DFT results

Calculations on the gas-phase dissociative ionization e⁻ + Pd(allyl)(NH2) → Pd(allyl) + NH2⁺ + 2 e⁻ with PBE0-D3(BJ)//ωB97X-D3(BJ) (remark: not checked against measurements) yield a thermochemical threshold energy at 0 K of 13.94 eV.
With ωB97M-V/SMD//B3LYP-D4 with no outer waters, we obtain for the aqueous species Ru(C6H5N3)(H2O)5²⁺ (octahedral, singlet, ligand bound by 1 ring N, protonated at ring N; ligand, in any protonation state: benzotriazole) a Wiberg bond order from Ru to the ligand's ring N of 0.49, a lowest Wiberg bond order from Ru to water of 0.24 and a highest Wiberg bond order from Ru to water of 0.30.
With LAK on r²SCAN geometries, we obtain for an In atom (bonded to 5 O at 2.09 to 2.27 Å) in In-Ga-Zn oxide (amorphous, 3:1:2 metal atomic ratio) (non-defective cell, melt-quench realization 1) (remark: such values missed their lab check, which had only other elements; a learned potential made the glass) a quadrupole coupling C_Q of ¹¹⁵In of 251 MHz.
Calculations on slip by 1/3[-12-10] on the (10-10) plane in beryllium oxide (BeO) (space group P63mc) (interlayer gap 1.51 Å at the cut, pre-compressed by 3% along the slip-plane normal, stress held constant and its work counted) with r2SCAN meta-GGA yield a slip vector length of 2.691 Å.
Calculations on the 36 Zn atoms in In-Ga-Zn oxide (amorphous, 5:1:6 metal atomic ratio) (non-defective cell, melt-quench realization 2) with r²SCAN with semicore states (remark: such values missed their lab check; a learned potential made the glass) yield a mean size of the quadrupole coupling C_Q of ⁶⁷Zn (over all) of 21.5 MHz, a mean size of the quadrupole coupling C_Q of ⁶⁷Zn (over the 29 bonded to 4 O) of 22.3 MHz and a mean size of the quadrupole coupling C_Q of ⁶⁷Zn (over the 7 bonded to 5 O) of 18.0 MHz.
Calculations on shear displacement by [001] across the (110) plane in GaNi (space group Pm-3m) with RPBE on r²SCAN geometries (remark: not checked against measurements) yield a unstable stacking fault energy (also relaxed sideways) of 280 mJ/m².
With r²SCAN+rVV10, we obtain for w-BeO:Zn with Zn at 50% of cation sites (zero stress, single Be24Zn24O48 SQS, monodomain state) (remark: not checked against measurements) a piezoelectric constant e33 of 1.15 C/m², a piezoelectric constant e31 of -0.45 C/m², a piezoelectric constant e15 of -0.30 C/m² and a piezoelectric constant e31,f of a clamped film of -0.90 C/m².
With r²SCAN+rVV10, we obtain for bis(cyclopentadienyl)dimethylhafnium adsorbed on a full inhibitor layer of acetylacetone (enol) (bound by Hacac + NH2* → C5H7O2* + NH3; 3.4 per nm²) on amorphous Si3N4 with 4.3 NH2 and 4.3 NH per nm² (1.16 nm² cell) (remark: one patch of a glass that a learned potential made; the slab has a lower form) a shortest distance from the molecule's H to an inhibitor's O of 2.42 Å, a height of the precursor's Hf above the undisturbed layer's top heavy atom of 2.8 Å and a net Bader charge of the adsorbed molecule of 0.00 e.
Calculations on gaseous ScI2 (name: scandium diiodide) with CCSD(T)//ωB97X-D3(BJ) (remark: not checked against measurements; not a one-electron transition, so may not be a spectrum's first strong band; probably a little low, as the bonds to iodine come out too short) yield a vertical electron affinity of 1.80 eV and an anion vertical detachment energy of 1.79 eV.
With r2SCAN meta-GGA, we obtain for a Ga atom (bonded to 4 O at 1.79 to 1.92 Å) in low-density amorphous structure of InGaZnO4 at 5.53 grams per cubic centimetre (non-defective cell, melt-quench realization 8) (remark: such values missed their lab check; a learned potential made the glass) a quadrupole coupling C_Q of ⁷¹Ga of 26.5 MHz and a field-gradient asymmetry η of 0.44.
Calculations on the gas-phase dissociative electron attachment e⁻ + Ta(SiH3)Cl4 → Ta(SiH3)Cl3⁻ + Cl with r²SCAN-D4//ωB97X-D3(BJ) (remark: not checked against measurements) yield a thermochemical threshold energy at 0 K of 1.99 eV.
With transition-state theory on r²SCAN+rVV10, we obtain for the reaction Ti-O + HF → Ti-F + H-O of one molecule with one Ti-O bond in a-TiO2 (for one 1.79 Å Ti–O bond selected for low product energy, attacked Ti coordinated by 5 O, leaving O by 2 Ti, Ti–O–Ti angle 138°) (remark: not checked against measurements; a learned potential made the glass; other bonds change too; may be several orders of magnitude too high; the search is unsure in glasses with a metal; the attacked bond doesn't fully break; no tunnelling or back reaction) a log10 of the rate constant in s⁻¹ (once the molecule is beside the bond, 25 °C) of 3.4 and a log10 of the rate per bond in s⁻¹ (in equilibrium with the gas at 1 bar, 25 °C) of 1.8.
With ωB97M-V/SMD//B3LYP-D4, we obtain for the reaction of Si(NH2)F2-NH2 (SiN cluster model) with liquid water to break the Si-N bond (associative mechanism, in pure water, 3 extra water molecules treated explicitly) (remark: this method missed its lab check; ωB97M-V's Si-N barriers are far below those from measured etch rates) a gas-phase electronic part of the Gibbs energy barrier at 25 °C of -15.0 kJ/mol, a continuum solvation part of the Gibbs energy barrier at 25 °C of -4.8 kJ/mol, a zero-point part of the Gibbs energy barrier at 25 °C of 13.6 kJ/mol, a thermal enthalpy part of the Gibbs energy barrier at 25 °C of -4.9 kJ/mol and an entropic (-TΔS) part of the Gibbs energy barrier at 25 °C of 52.2 kJ/mol.
With LC-ωPBE-D3(BJ)/SMD//B3LYP-D4, we obtain for Zr–O bond cleavage in ZrF3-OZr(OH)3 (a cluster model of ZrO2) by HF2⁻ in aqueous solution (1 M etchant, 3 more waters treated explicitly, bond from the metal to the incoming group forms first) (remark: this method missed its lab check; includes the metal's uptake of water; the metal may hold too few waters; forms with a further bridge, which can be much lower, were left out) a Gibbs energy of the reactant complex relative to the separated reactants (25 °C) of -75.8 kJ/mol, a Gibbs energy of the first transition state relative to the separated reactants (Zr-F forms and H transfer, 25 °C) of -58.3 kJ/mol, a Gibbs energy of the first intermediate relative to the separated reactants (with the bond whole and a new group other than water on the metal, 25 °C) of -128.8 kJ/mol, a Gibbs energy of the second transition state relative to the separated reactants (Zr-F forms and H transfer, 25 °C) of -85.0 kJ/mol, a Gibbs energy of the second intermediate relative to the separated reactants (with the bond whole and a new group other than water on the metal, 25 °C) of -155.5 kJ/mol and a Gibbs energy of the third transition state relative to the separated reactants (2 H transfers, 25 °C) of -123.7 kJ/mol.
With r²SCAN+rVV10, we obtain for the reaction Zn(N2H4)2* + 2 Cl* → Zn vacancy + ZnCl2(N2H4)2(g) at a top Zn atom (originally bonded to 4 Cl) on exposed (100) plane of delta-phase ZnCl2 (cell area 1.82 nm²) (remark: not checked against measurements) a desorption energy of the etch product of 2.76 eV.
With r²SCAN+rVV10, we obtain for a dangling bond of Si3≡Si• type near the Si(001)/Si2N2O interface (1.0 Å into the Si from interface 2, total charge 0, reaction: Si-H + HF → Si-F + H2) (remark: one path at one site in one model; the bonds that change differ from those named; not checked against measurements) a forward barrier of 1.55 eV, a reverse barrier of 2.09 eV and a reaction energy (final less initial state) of -0.54 eV.
Calculations on the reaction O-H* + MoO2Cl2 → O-MoO2Cl* + HCl at a full inhibitor layer of ethanol (bound by EtOH + OH* → C2H5O* + H2O; 5.4 per nm²) on non-crystalline Al2O3 with 7.2 surface OH groups per square nanometer (supercell area of 1.11 nm²) with optB88-vdW//r²SCAN+rVV10 (remark: not checked against measurements; one patch of a glass that a learned potential made; the slab has a lower form) yield a transition-state energy (relative to the separated reactants) of -0.30 eV, an activation barrier (from the adsorbed state) of 0.61 eV, a reaction energy (from the separated reactants to the adsorbed products) of -0.37 eV and a reaction energy (from the separated reactants to the separated products) of -0.58 eV.
Calculations on a C atom (in C4H10Ga; bonded to 3 H and C; one of 2 alike) of the adsorbed product of the step O-H* + GaEt3 → O-GaEt2* + C2H6 on hydroxylated (0001) surface of wurtzite ZnO with 5.6 bridging OH groups per nm² (θ = 0.92 nm⁻²) with r²SCAN ΔSCF on r²SCAN+rVV10 geometries (remark: not checked against measurements; the slab has an unscreened polarization field; the product may have lower forms) yield a core-level C 1s binding-energy shift (relative to C bonded to 3 H and C in gaseous GaEt3) of -2.27 eV, an initial-state part of the C 1s shift (relative to C bonded to 3 H and C in gaseous GaEt3) of -0.98 eV and a final-state (screening) part of the C 1s shift (relative to C bonded to 3 H and C in gaseous GaEt3) of -1.29 eV.
Calculations on polar orthorhombic (Pca21) Hf0.5Zr0.5O2 with Ga on 12.5% of the cation sites and Ta on 12.5% of the cation sites (stress-free, one quasi-random Hf12Zr12Ga4Ta4O64 cell, single domain, axis 1 the long one and 3 along the polarization as counted from fluorite) with HSE06 hybrid DFT (remark: not checked against measurements; the polar phase is strongly distorted) yield an elastic constant C11 of 116 GPa, an elastic constant C22 of 342 GPa, an elastic constant C33 of 351 GPa, an elastic constant C23 of 118 GPa, an elastic constant C13 of 15 GPa and an elastic constant C12 of 67 GPa.
With PBE0-D3(BJ)//ωB97X-D3(BJ), we obtain for the gas-phase ion-pair formation e⁻ + Me2SO2 → CH3SO2CH2⁺ (rearranged) + H⁻ + e⁻ (parent molecule: dimethyl sulfone) (remark: not checked against measurements) a thermochemical threshold energy at 0 K of 11.32 eV.
Calculations on the gas-phase dissociative ionization e⁻ + AlH2(NMe2) → AlH2⁺ + NMe2 + 2 e⁻ with PBE0-D3(BJ)//ωB97X-D3(BJ) (remark: not checked against measurements) yield a thermochemical threshold energy at 0 K of 11.06 eV.
Calculations on O substituting for Si in an off-center position in scandium monosilicide (ScSi) (space group Cmcm) with LAK + defect scattering theory (remark: not checked against measurements; another form has nearly the same energy) yield a residual resistivity in the dilute limit (averaged over directions) of 48.4 μΩ cm per at.%.
With HSE06 on r²SCAN geometries, we obtain for a Zn atom (bonded to 4 O at 1.94 to 2.07 Å) in amorphous ternary oxide containing indium and zinc in a mole ratio of 2 to 1 (non-defective cell, melt-quench realization 2) (remark: such values missed their lab check; a learned potential made the glass) a quadrupole coupling C_Q of ⁶⁷Zn of 17.8 MHz.
With optB88-vdW//rev-vdW-DF2, we obtain for boron adatom on the (100) face of CoSi with both cobalt and silicon in the terminating layer (remark: the same calculation in rev-vdW-DF2 missed its lab check) a formation energy (against BH3(g) and H2(g)) of 0.20 eV.
Calculations on an O atom (bonded to 4 In; 3.97 Å from the defect) (the lower in coupling of 2 such) at an O vacancy (charge +2; the missing O was bonded to 4 In; nearest metals In at 2.1 Å, In at 2.2 Å, In at 2.3 Å, In at 2.3 Å and In at 3.4 Å) in amorphous In-Zn oxide (In:Zn = 5:1) with HSE06 on r²SCAN geometries (remark: such values missed their lab check; a learned potential made the glass; includes a lasting rearrangement of the glass) yield a quadrupole coupling C_Q of ¹⁷O of -1.04 MHz.
With r2SCAN meta-GGA, we obtain for PtCu3 (space group Pm-3m) (r2SCAN structure) a ballistic conductance per area (across the (001) plane) of 0.802 ×10¹⁵ S/m², a ballistic conductance per area (across the (110) plane) of 0.872 ×10¹⁵ S/m² and a ballistic conductance per area (across the (111) plane) of 0.879 ×10¹⁵ S/m².
Calculations on the aqueous cleavage of the Si-O bond of SiF3-OPO(OH)2 (a cluster model of phosphosilicate glass) by water (3 further explicit waters, in pure water, associative path) with ωB97M-V/SMD//B3LYP-D4 (remark: this method missed its lab check) yield a Gibbs energy of the product complex relative to the separated reactants (25 °C) of -31.9 kJ/mol.
Calculations on B2Ir3Lu (space group P6/mmm) (relaxed using the r2SCAN functional) with r²SCAN with spin–orbit coupling yield a mean Fermi velocity of 5.57 ×10⁵ m/s.
Calculations on a loss peak (mostly the Ge-H stretch of GeH bonded to three Ge) in the infrared difference spectrum (after less before, reacting groups only, field normal to the surface, 20 cm-1 line width) of the step PH3(g) → PH2* + H* (at two bonded surface atoms (bare Ge and bare Ge)) on otherwise H-terminated Ge(110) (simulation cell of 1.4 nm²) with r²SCAN+rVV10 (remark: not checked against measurements; this method's intensities are noisy on Si and Ge, and weak ones by twofold or more; the product may have lower forms) yield an infrared intensity lost (per cell, as that of one line of the same height) of 11 km/mol.
With rev-vdW-DF2, we obtain for Hf(NH3)Br4 adsorbed on the Hf/N termination of HfN(100) (remark: the program warned about an electronic state) a shortest bond from adsorbate Hf to surface N of 2.23 Å, a shortest bond from adsorbate Hf to surface Hf of 3.22 Å, a shortest bond from adsorbate Br to surface Hf of 2.75 Å, a Hf-Br bond length within the adsorbate of 2.69 Å, a Hf-N bond length within the adsorbate of 2.41 Å and a N-H bond length within the adsorbate of 1.02 Å.
With rev-vdW-DF2, we obtain for I adatom on Si-terminated tetragonal MoSi2(112) a zero-point energy change on adsorption of 0.01 eV, a net Bader charge on the adsorbate of -0.46 e, a work function change on adsorption (one adsorbate per 1.24 nm²) of 0.27 eV and a highest harmonic wavenumber of the adsorbate of 132 cm-1.
With HSE06 hybrid DFT, we obtain for w-AlN:In with In at 41.7% of cation sites (fully relaxed Al28In20N48 supercell, one special quasi-random structure) (remark: the same calculation in r2SCAN+rVV10 missed its lab check) an electromechanical coupling kt² of 5.0 %.